r2SCAN+rVV10 gives an indium substitutional on chromium in CrMgF<sub>6</sub> (R-3) (1 in 4) an energy of substitution of 2.7 eV.
MACE-MPA-0 (machine-learned potential) predicts that In<sub>4</sub>AgZr<sub>5</sub>(101) surface (P4/mmm) (9.2 Å film) has a surface energy per unit area of 1.4 J m⁻².
DFT-r2SCAN predicts that the (110) surface of Sc4HfPd5 (P4/mmm) (9.2 Å film) has a vacuum work function of 3.6 eV.
DFT-HSE06 gives a neutral W-on-Pd antisite (site 4 of 5) in WMnPd14 (P4/mmm) (32-atom cell, from the pure elements) (remark: doubtful: it includes the strain energy of another functional's geometry) a defect formation energy of 0.6 eV.
DFT-PBEsol predicts that Sn<sub>3</sub>IrCa(100) surface (I4mm) (9.5 Å film) has a computed energy band gap of 0.0 eV.
DFT-HSE06 predicts that a silicon substitutional on gallium (site 6 of 6) in Ga<sub>3</sub>PAsSb (Pm) (1 in 12) (remark: doubtful: it includes the strain energy of another functional's geometry) has an energy of substitution of 1.7 eV.
DFT-PBEsol gives a hafnium substitutional on titanium in W<sub>2</sub>Ti (Fd-3m) (1 in 8) an electronic density of states near the Fermi level (within about 0.4 eV) of 0.516 states/eV per atom.
DFT-PBEsol predicts that Ti<sub>2</sub>ZrGeO<sub>8</sub>(100) surface (Cmm2) (9.7 Å film) has an ionization energy of 7.5 eV.